Computed values

When Nb3Ge2(100) (space group #127) (slab thickness = 6.8 Å) is calculated with HSE, the DOS near E_F (about ±0.2 eV) is 0.731 states/eV per atom. When a (010) surface slab of BiRh6Mg5 (roughly 13 Å in thickness, corresponding to a {110} face of the cubic parent) is calculated with HSE, the DOS near E_F (about ±0.2 eV) is 0.304 states/eV per atom. We ran HSE on AlRu2Ce2 (space group #64) and found that its DOS near E_F (about ±0.2 eV) is 0.622 states/eV per atom. When Mn3Al2B2 (space group Cmmm) is calculated with HSE, the DOS near E_F (about ±0.2 eV) is 0.211 states/eV per atom, the spin polarization ratio near the Fermi energy is -19.14 % and the maximum local spin moment is 3.150 Bohr magnetons. When In3Ca2(100) (space group #43) (slab thickness = 10.8 Å) is calculated with HSE, the DOS near E_F (about ±0.2 eV) is 0.523 states/eV per atom. When trinickel aluminide(100) (space group #59) (slab thickness = 8.1 Å) is calculated with SCAN+rVV10, the DOS near E_F (about ±0.2 eV) is 1.331 states/eV per atom. When the (11-20) surface of SrRuGe3 (space group P63/mmc) (9.2 Å film) is calculated with GGA-PBEsol, the DOS near E_F (about ±0.2 eV) is 0.523 states/eV per atom. When Al3Rh2(10-10) (space group #164) (slab thickness = 10.8 Å) is calculated with HSE (remark: doubtful), the DOS near E_F (about ±0.2 eV) is 0.360 states/eV per atom. We ran HSE on the (100) surface of Pd2AuGa2 (space group P4/mbm) (3.6 Å film) and found that its DOS near E_F (about ±0.2 eV) is 0.419 states/eV per atom. We ran GGA-PBEsol on Au3Pt(100) (space group #139) (slab thickness = 8.2 Å) and found that its DOS near E_F (about ±0.2 eV) is 0.368 states/eV per atom. We ran HSE on L10 IrV(101) (slab thickness = 17.4 Å) and found that its DOS near E_F (about ±0.2 eV) is 0.502 states/eV per atom. We ran HSE on Ti2BN(100) (space group #63) (slab thickness = 6.2 Å) and found that its DOS near E_F (about ±0.2 eV) is 0.370 states/eV per atom. When AgPd2Zr(110) (space group #123) (slab thickness = 7.3 Å) is calculated with vdW-DF-cx, the DOS near E_F (about ±0.2 eV) is 0.431 states/eV per atom. We ran GGA-PBEsol on Al3Zn2(11-20) (space group #164) (slab thickness = 9.8 Å) and found that its DOS near E_F (about ±0.2 eV) is 0.403 states/eV per atom. We ran GGA-PBEsol on the (001) surface of TiCoGa2 (space group Cmcm) (9.2 Å film) and found that its DOS near E_F (about ±0.2 eV) is 0.479 states/eV per atom. We ran r2SCAN+SOC on AlWO4 (space group #65) and found that its DOS near E_F (about ±0.2 eV) is 0.168 states/eV per atom. When a (0001) film of Cr2Mn (about 12 Å thick ({111} on the underlying cubic axes)) is calculated with HISS, the DOS near E_F (about ±0.2 eV) is 0.538 states/eV per atom. We ran optPBE-vdW on tricopper germanide(311) (space group #221) (slab thickness = 11.0 Å) and found that its DOS near E_F (about ±0.2 eV) is 0.339 states/eV per atom. When the (10-10) surface of MgZrAl (space group P-62m) (6.8 Å film) is calculated with GGA-PBEsol, the DOS near E_F (about ±0.2 eV) is 1.085 states/eV per atom. We ran r2SCAN+D3(BJ) on InNbZr2 (space group #123) and found that its DOS near E_F (about ±0.2 eV) is 0.949 states/eV per atom and its average Fermi velocity is 3.648 10⁵ m/s. We ran vdW-DF3-opt2 on GaCuAu4(010) (space group #65) (slab thickness = 5.4 Å) and found that its DOS near E_F (about ±0.2 eV) is 0.357 states/eV per atom. When Ru4Ni3 (space group C2/m) is calculated with GGA-PBEsol, the DOS near E_F (about ±0.2 eV) is 1.100 states/eV per atom, the Hill-averaged shear modulus G_H is 153.3 GPa, the Young's modulus (Voigt–Reuss–Hill average) is 392.1 GPa, the Poisson's ratio (Hill) is 0.278, the speed of sound (longitudinal, polycrystalline) is 6.637 km s⁻¹ and the transverse elastic wave velocity in the polycrystal is 3.678 km s⁻¹. We ran N12 on Ga3AuLa3Ge2 (space group #189) and found that its DOS near E_F (about ±0.2 eV) is 0.532 states/eV per atom. We ran r2SCAN+D3(BJ)-ATM on the (110) surface of Mg4ZnSn3 (space group P4/mmm) (6.8 Å film) and found that its DOS near E_F (about ±0.2 eV) is 0.393 states/eV per atom. When Pd3Co3Fe(100) (space group #44) (slab thickness = 6.6 Å) is calculated with HSE, the DOS near E_F (about ±0.2 eV) is 0.243 states/eV per atom, the spin polarization ratio near the Fermi energy is -7.69 % and the maximum local spin moment is 3.469 Bohr magnetons. We ran HSE on SnPd2La2(100) (space group #127) (slab thickness = 3.9 Å) (remark: doubtful) and found that its DOS near E_F (about ±0.2 eV) is 0.713 states/eV per atom. We ran SG4 on a (100) film of YScGa (about 8 Å thick (on the ordered crystal's own axes), with Cd for the outermost Ga) and found that its DOS near E_F (about ±0.2 eV) is 1.481 states/eV per atom. We ran HSE on Al3PdCe (space group #107) and found that its DOS near E_F (about ±0.2 eV) is 0.446 states/eV per atom. We ran r²SCAN on Cu2ScMg(10-10) (space group #194) (slab thickness = 3.8 Å) and found that its DOS near E_F (about ±0.2 eV) is 0.693 states/eV per atom. We ran optB88-vdW on PtFe2Ta(100) (space group #119) (slab thickness = 3.7 Å) and found that its DOS near E_F (about ±0.2 eV) is 1.317 states/eV per atom, its spin polarization ratio near the Fermi energy is -31.23 % and its maximum local spin moment is 2.542 Bohr magnetons. When Zr4HfC5 (space group #139) is calculated with GGA-PBEsol, the DOS near E_F (about ±0.2 eV) is 0.139 states/eV per atom, the Hill-averaged shear modulus G_H is 174.1 GPa, the Young's modulus (Voigt–Reuss–Hill average) is 420.4 GPa, the elastic stiffness constant C11 is 465.8 GPa, the elastic stiffness constant C12 is 144.9 GPa and the elastic stiffness constant C13 is 106.8 GPa. We ran GGA-PBEsol on the (110) surface of CuAu2Te4 (space group C2/m) (7.9 Å film) and found that its DOS near E_F (about ±0.2 eV) is 0.388 states/eV per atom.